Computed values

- reaction Ru(C2H5)Cp(CO)2* + H* → Ru(C2H5)(CO)2* + CpH* on Ru(0001) precovered with 10.1 H per nm², surface cell area 1.59 nm²: harmonic transition-state theory on optB88-vdW//rev-vdW-DF2 (remark: the same calculation in rev-vdW-DF2 missed its lab check on clean surfaces' barriers; the layer rearranges into a higher form than its reference, and a lower one may exist; the search may have missed a lower arrangement of the layer; a lower path, on which other bonds change too, may exist; only an estimate, as no saddle converged; may be too fast, as any rise to the separated fragments isn't counted) 200 °C forward rate constant per site at unit coverages, log10(k/s⁻¹) -8.6, 300 °C forward rate constant per site at unit coverages, log10(k/s⁻¹) -4.7, 400 °C forward rate constant per site at unit coverages, log10(k/s⁻¹) -2.0
- dissociation of Mo(acac)2* into Mo(CH$_3$C(O)CC(CH$_3$)O)(acac)* and H* on the Mo(110) surface, acac: acetylacetonate: harmonic transition-state theory on RPBE//rev-vdW-DF2 log10 k$_f$(200 °C) in s⁻¹ 3.5, log10 k$_f$(300 °C) in s⁻¹ 5.3, log10 k$_f$(400 °C) in s⁻¹ 6.5, log10 of the backward rate constant in site⁻¹ s⁻¹ at 300 °C and unit coverages -1.7
- reaction Rh(EtCp)(cod)* → Rh(cyclo[CH2CH2CHCHCH2CHCHCH])(EtCp)* + H* on Rh(211), cod: 1,5-cyclooctadiene: harmonic transition-state theory on optB88-vdW//rev-vdW-DF2 (remark: the same calculation in rev-vdW-DF2 missed its lab check on barriers; the barrier may be far too high, as the path may not begin at the reactant's lowest pose) log10 k$_f$(200 °C) in s⁻¹ 6.1, log10 k$_f$(300 °C) in s⁻¹ 7.2, log10 k$_f$(400 °C) in s⁻¹ 8.0, log10 of the backward rate constant in site⁻¹ s⁻¹ at 300 °C and unit coverages -2.9, log10 of the reactive sticking probability at 300 °C 0.0